Simulation summary

crystal; symmetry; system; functional; remark; isotropic component of the aluminum-27 hyperfine interaction [MHz]; ²⁷Al anisotropic hyperfine constant b (A∥ = a + 2b) [MHz]
AlN; -; O-O pair (O_N–O_N), charge +1, spin 1/2, about Cs symmetry, nucleus: Al with 4 N at 1.88 to 1.90 Å, 3.12 Å from the atom with the most spin; r²SCAN on HSE06 geometries; "this charge is never the stable one; the isotropic part lacks core polarization"; 27.4; 1.57
alpha-Al2O3; R-3c; Ga on Al's site next to La on Al's site, charge +2, spin 1, about C1 symmetry, nucleus: Al with 6 O at 1.78 to 2.24 Å, 6.63 Å from the atom with the most spin; r²SCAN on HSE06 geometries; the isotropic part lacks core polarization; -7.72; -0.24